Computed values

SrCa2I6 (space group P-6) by GGA-PBEsol -> ⟨ε∞⟩ 5.234, zero-frequency electronic refractive index (directional average) 2.288, optical birefringence (extraordinary minus ordinary) -0.033
ZrPdNiSi2 (space group I-4m2) by HSE06 -> lowest zone-center optical phonon frequency (negative if imaginary) 106.3 1/cm
KNaMg2Si4O10F2 (space group C2/m), -4.5% uniaxial strain along [100], other dimensions held by GGA-PBEsol (remark: without LO-TO splitting) -> maximum zone-center phonon frequency (no LO-TO splitting) 1135 1/cm
YPd4Ag (space group F-43m, No. 216) by GAM -> lowest zone-center optical phonon frequency (negative if imaginary) 46.57 1/cm
NbRu2Cu (space group Fm-3m) by AM05+SOC -> density of electronic states g(E) within roughly 0.2 eV on either side of the Fermi level 1.134 states/eV per atom, average Fermi velocity 3.274 10⁵ m/s
barium hexafluoroplumbate (space group R-3, No. 148), +4.5% shear deformation between [1-100] and [0001] by HLE17 -> calculated minimum direct band gap 3.989 eV
ZrTa2C (space group Cmmm, No. 65), under biaxial strain of +2% in the (001) plane by GGA-PBEsol -> lowest zone-center optical phonon frequency (negative if imaginary) 112.7 1/cm
LaPtGa3 (space group I4mm) by rev-vdW-DF2 -> volume 20.4 Å³ per atom
Ag2BiAsO6 (space group C2, No. 5), under uniaxial strain of +2.4% in the [100] direction by r²SCAN -> elastic strain energy 3.251 meV per atom, σ (uniaxial, tension positive) 3.239 GPa
RhPb2 (space group I4/mcm, No. 140) by PBEsol+DMFT -> calculated band gap Eg 0.00 eV [measured: band gap = 0 eV (C16, a metal, no gap)]
MgCd2Se3 (space group P63mc) by GW (G0W0@r²SCAN) -> calculated minimum direct band gap 2.233 eV
Au2InBS4 (space group I-4, No. 82) by GGA-PBEsol -> volume 19.3 Å³ per atom
Li2Ba2PAs (space group P-6m2) by SCAN+rVV10 -> calculated band gap Eg 1.31 eV
FeIrRhGe (space group F-43m) by HSE06 -> formation energy -0.41 eV per atom
CrTiSi3C5 (space group P3m1, No. 156), under biaxial strain of +0.5% in the (0001) plane by r²SCAN -> lowest zone-center optical phonon frequency (negative if imaginary) 91.29 1/cm
thallium gallium disulfide (space group I4/mcm, No. 140) by PBEsol+D3 -> density of electronic states g(E) within roughly 0.2 eV on either side of the Fermi level 0.132 states/eV per atom
CsH2N (space group P1, No. 1) by r²SCAN -> volume 19.2 Å³ per atom
Ta4Rh4Ga2BiSb (space group I-4, No. 82) by GGA-PBEsol -> lowest zone-center optical phonon frequency (negative if imaginary) 94.58 1/cm
dimanganese phosphide (space group P4/nmm, No. 129) by LDA (remark: not the ground state; doubtful: it includes the strain energy of another functional's geometry) -> formation energy -0.38 eV per atom
CaLa2Hg3 (space group P4/mmm, No. 123) by BEEF-vdW -> formation energy -0.42 eV per atom
AgCuIn2S2Te2 (space group C2, No. 5) by HSE06 -> calculated band gap Eg 0.96 eV
Rb2LiTcO4 (space group I-4) by r²SCAN -> volume 16.7 Å³ per atom
Si9C (space group R3m) by HISS -> volume 17.9 Å³ per atom
Hf2Mn3Fe (space group R-3m, No. 166) by PBEsol+DMFT -> largest long-lived d-shell local moment in the paramagnetic state 0.790 μB, max. instantaneous d moment 2.164 μB, QP mass enhancement 1.809